Calculated properties

Crystal & Symmetry & System & Functional & Remark & E$_{form}$ [eV] \\
\hline
Ge$_{5}$Si$_{2}$C & Cmm2, orthorhombic & neutral Cu interstitial ($\mathrm{Cu_{i}}$), supercell size: 32 atoms, reference: pure elements & HSE06 & doubtful: it includes the strain energy of another functional's geometry & 1.3 \\
Pt$_{5}$Cu$_{3}$ & R-3m, rhombohedral & neutral Cu vacancy ($\mathrm{V_{Cu}}$), Cu-rich case, periodic cell with 32 atoms & r2SCAN & doubtful & 1.2 \\
Y$_{2}$TiPt$_{3}$Al$_{4}$ & P-4m2, tetragonal & neutral antisite Y on the Pt sublattice ($\mathrm{Y_{Pt}}$) (5-fold site), supercell size: 30 atoms, reference: pure elements & r²SCAN+D3(BJ)-ATM & - & 4.8 \\
Pd$_{5}$SnSe & P4/mmm, tetragonal & neutral Se vacancy ($\mathrm{V_{Se}}$), supercell size: 28 atoms, reference: pure elements & mBEEF & doubtful: it includes the strain energy of another functional's geometry & 1.5 \\
ZrWMo$_{2}$S$_{8}$ & P-6m2, hexagonal & neutral S vacancy ($\mathrm{V_{S}}$) (site 4 of 4), supercell size: 36 atoms, reference: pure elements & PET-OMAD-S (machine-learned potential) & doubtful: it includes the strain energy of another functional's geometry & 2.4 \\
Ti4Al5 & I4/mmm & neutral Ti-on-Al antisite (next to 8 Al and 4 Ti), 27-atom cell, Al-rich & HSE06 & doubtful: it includes the strain energy of another functional's geometry & 1.8 \\
Ba$_{2}$ZrFeO$_{6}$ & I4/mmm, tetragonal & neutral N interstitial ($\mathrm{N_{i}}$), supercell size: 30 atoms, reference: pure elements & r2SCAN & - & 4.0 \\
SnGeSi$_{2}$O$_{8}$ & P-4, tetragonal & neutral Sn vacancy ($\mathrm{V_{Sn}}$), supercell size: 48 atoms, reference: pure elements & r2SCAN & - & 9.5 \\
Ga$_{3}$AlN$_{3}$P & Pm, monoclinic & neutral Ga vacancy ($\mathrm{V_{Ga}}$) (site 1 of 3), supercell size: 32 atoms, reference: pure elements & MACE-MPA-0 (machine-learned potential) & - & 2.9 \\
Pt$_{2}$Ni$_{6}$Ge$_{3}$Si$_{5}$ & Pm, monoclinic & neutral Ni vacancy ($\mathrm{V_{Ni}}$) (site 4 of 6), supercell size: 32 atoms, reference: pure elements & r2SCAN & - & 1.9 \\
Cu$_{2}$ZnO$_{4}$ & R3m, rhombohedral & neutral Cu vacancy ($\mathrm{V_{Cu}}$) (6-fold site), supercell size: 28 atoms, reference: pure elements & MACE-MPA-0 (machine-learned potential) & - & 3.9 \\
CaSnN2 & R-3m, rhombohedral & neutral tin vacancy (V(Sn)), supercell size: 28 atoms, reference: pure elements & r2SCAN & - & 7.2 \\